Hf₄Mn₃Co₂Ga₃ (C2/m, No. 12)
functional: r2SCAN meta-GGA
stabilization energy of the lowest collinear or noncollinear state relative to the ferromagnet: 52 meV per magnetic atom

FeGa3 (P63/mmc)
functional: r2SCAN meta-GGA
stabilization energy of the lowest collinear or noncollinear state relative to the ferromagnet: 139 meV per magnetic atom

MnFe₂B₂ (Cmmm, No. 65)
functional: r2SCAN meta-GGA
stabilization energy of the lowest collinear or noncollinear state relative to the ferromagnet: 0.0 meV per magnetic atom

MnFe6In3GaTiO18 (Pnn2)
functional: r2SCAN+U
stabilization energy of the lowest collinear or noncollinear state relative to the ferromagnet: 213 meV per magnetic atom

Cu₈W₃MoTc₄O₂₄ (R3̄, No. 148)
functional: r2SCAN+U
stabilization energy of the lowest collinear or noncollinear state relative to the ferromagnet: 70 meV per magnetic atom

MnFe₂O₄ (P3m1, No. 156)
functional: r2SCAN+U+rVV10
stabilization energy of the lowest collinear or noncollinear state relative to the ferromagnet: 227 meV per magnetic atom

Ba₂Sr₂MnFeTaWO₁₂ (Cc, No. 9)
functional: r2SCAN meta-GGA
stabilization energy of the lowest collinear or noncollinear state relative to the ferromagnet: 95 meV per magnetic atom

Mn₂Pd (Cmmm, No. 65)
functional: r2SCAN meta-GGA
stabilization energy of the lowest collinear or noncollinear state relative to the ferromagnet: 159 meV per magnetic atom

L12 Mn3Ge (Pm-3m)
functional: r2SCAN meta-GGA
stabilization energy of the lowest collinear or noncollinear state relative to the ferromagnet: 239 meV per magnetic atom

Cs₂Cr₃Se₄ (Cm, No. 8)
functional: r2SCAN meta-GGA
stabilization energy of the lowest collinear or noncollinear state relative to the ferromagnet: 111 meV per magnetic atom

MnFeF₆ (C2/c, No. 15)
functional: r2SCAN+U
stabilization energy of the lowest collinear or noncollinear state relative to the ferromagnet: 52 meV per magnetic atom

CaMn2Si2 (I4/mmm)
functional: r2SCAN meta-GGA
stabilization energy of the lowest collinear or noncollinear state relative to the ferromagnet: 191 meV per magnetic atom

WFe₂CoP₂ (Pmn2₁, No. 31)
functional: r2SCAN meta-GGA
stabilization energy of the lowest collinear or noncollinear state relative to the ferromagnet: 0.0 meV per magnetic atom

Mn₅Pd₃ (Cmmm, No. 65)
functional: r2SCAN meta-GGA
stabilization energy of the lowest collinear or noncollinear state relative to the ferromagnet: 118 meV per magnetic atom

Ni7Fe10O24 (C2/m)
functional: r2SCAN meta-GGA
stabilization energy of the lowest collinear or noncollinear state relative to the ferromagnet: 260 meV per magnetic atom

FeCrO₃ (R3c, No. 161)
functional: r2SCAN+U
stabilization energy of the lowest collinear or noncollinear state relative to the ferromagnet: 140 meV per magnetic atom